With r2SCAN+rVV10, we obtain for KLa2CuSe4 (Cmcm) a magnetization M of 0.00 μ_B/atom.